Calculated properties

NbVAl in Imma; DFT-r2SCAN (remark: metallic, and in good metals electrons carry most of the heat); Wiedemann–Franz estimate of κ_e at room temperature 14 W/m-K; ratio of bulk modulus to shear modulus 1.75; longitudinal sound velocity 6.68 km s⁻¹; shear wave velocity 3.80 km s⁻¹; Debye velocity 4.23 km s⁻¹; Debye temperature 503 K; κ_ph,min 1.3 W/m-K
cesium hexafluororhenate(IV) in #164; DFT-r2SCAN; elastic constant C11 46.4 GPa; elastic constant C12 20.2 GPa; elastic constant C13 17.6 GPa; elastic constant C33 32.2 GPa; elastic constant C44 13.2 GPa; elastic constant C14 -3.1 GPa
V6Cr2Ga in #12; DFT-r2SCAN; Ga quadrupolar coupling magnitude 7.29 MHz; highest Ga NQR frequency 3.69 MHz
Sr3EuN2Cl2 in #8; DFT-r2SCAN; total magnetic moment per atom 0.9 Bohr magnetons per atom